Calculated properties

ScInGa2N4 (space group No. 8), constrained to the ScInAl2N4 lattice / r2SCAN meta-GGA / mean nearest-neighbour distance 2.114 Å / mean Ga-site bond distance (CN = 6) 2.138 Å
YOBr (space group No. 166), constrained to the YOCl lattice / HSE06+D3 / mean nearest-neighbour distance 2.460 Å / mean Br-site bond distance (CN = 3) 2.886 Å